Computed values

1. rutile-type SiO2, neutral C_i, 24-atom cell, O-rich: GGA-PBEsol defect formation enthalpy ΔH_f 9.32 eV
2. rucklidgeite (PbBi2Te4) [R-3m], neutral Bi vacancy, 28-atom cell, from the pure elements: r²SCAN (remark: doubtful: it includes the strain energy of another functional's geometry) defect formation enthalpy ΔH_f 2.61 eV
3. SnCSi6 [No. 160], neutral V_Si (next to 3 Si and 1 Sn), 32-atom cell, from the pure elements: GGA-PBE defect formation enthalpy ΔH_f 1.15 eV
4. zinc-blende GaP, neutral P_Ga, 32-atom cell, Ga-rich: RPBE (remark: doubtful: it includes the strain energy of another functional's geometry) defect formation enthalpy ΔH_f 3.61 eV
5. layered hexagonal AlN, neutral H_i, 48-atom cell, N-rich: BLYP+D3 (remark: doubtful: it includes the strain energy of another functional's geometry) defect formation enthalpy ΔH_f 3.10 eV
6. In2AlP3 [No. 156], neutral F_i, 24-atom cell, from the pure elements: SevenNet-0 (machine-learned potential) defect formation enthalpy ΔH_f -2.72 eV
7. GaAl2N3 [Cm], neutral Al vacancy (site 4 of 4), 36-atom cell, from the pure elements: SevenNet-l3i5 (machine-learned potential) defect formation enthalpy ΔH_f 9.55 eV
8. Sn2S2SeTe [P1], neutral Te vacancy (site 1 of 2), 24-atom cell, from the pure elements: PET-MAD-S 1.6 (machine-learned potential) (remark: doubtful: it includes the strain energy of another functional's geometry) defect formation enthalpy ΔH_f 0.84 eV
9. HfCo2 [Fd-3m], neutral Co-on-Hf antisite, 24-atom cell, Hf-rich: PET-OMat-S (machine-learned potential) defect formation enthalpy ΔH_f 1.55 eV
10. A-La2O3, neutral V_O (6-fold site), 30-atom cell, La-rich: GGA-PBE (remark: doubtful: it includes the strain energy of another functional's geometry) defect formation enthalpy ΔH_f 0.79 eV
11. CSi2 [No. 156], neutral V_C (site 2 of 2), 24-atom cell, Si-rich: r²SCAN (remark: doubtful: it includes the strain energy of another functional's geometry) defect formation enthalpy ΔH_f 3.87 eV
12. SrHfSe6, neutral V_Se (13-fold site) in a sheet, 32-atom cell, from the pure elements: PET-MAD-S 1.6 (machine-learned potential) defect formation enthalpy ΔH_f 1.63 eV
13. MgInAlO4 [No. 160], neutral In_Al, 28-atom cell, from the pure elements: GGA-PBEsol defect formation enthalpy ΔH_f 4.25 eV
14. HfTaSe4 [No. 164], neutral Hf_Ta, 24-atom cell, from the pure elements: r²SCAN+D3(BJ) (remark: doubtful) defect formation enthalpy ΔH_f -1.94 eV
15. ordered GaP0.5As0.5 [No. 160], neutral V_As (site 1 of 2), 32-atom cell, from the pure elements: LDA defect formation enthalpy ΔH_f 3.02 eV
16. ferroelectric LiNbO3, neutral V_Li, 40-atom cell, from the pure elements: GGA-PBE defect formation enthalpy ΔH_f 5.02 eV
17. WMoSTe3 [No. 156], neutral S_i, 24-atom cell, from the pure elements: rev-vdW-DF2 defect formation enthalpy ΔH_f 2.50 eV
18. In3GaN4 [Pm], neutral N vacancy (site 3 of 8), 32-atom cell, from the pure elements: PBE+D3(BJ) (remark: doubtful: it includes the strain energy of another functional's geometry) defect formation enthalpy ΔH_f 2.22 eV
19. ordered Ca0.75Sr0.25 [No. 221], neutral C_i, 32-atom cell, Sr-rich: GGA-PBEsol defect formation enthalpy ΔH_f 0.58 eV
20. Be12Pt [No. 139], neutral V_Be (site 1 of 3), 52-atom cell, Pt-rich: GGA-PBE defect formation enthalpy ΔH_f 0.07 eV
21. Li2ZrTeO6 [No. 146], neutral V_Te, 40-atom cell, from the pure elements: SCAN (remark: doubtful: it includes the strain energy of another functional's geometry) defect formation enthalpy ΔH_f 13.43 eV
22. Si2CGe [P3m1], neutral Ge-on-Si antisite (4-fold site), 36-atom cell, from the pure elements: optB88-vdW (remark: doubtful: it includes the strain energy of another functional's geometry) defect formation enthalpy ΔH_f 0.68 eV
23. In2NAs [R3m], neutral In-on-As antisite, 28-atom cell, from the pure elements: GGA-PBE defect formation enthalpy ΔH_f 0.52 eV
24. LaAgSb2 [No. 129], neutral V_La, 32-atom cell, from the pure elements: PET-OMAD-S (machine-learned potential) defect formation enthalpy ΔH_f 4.11 eV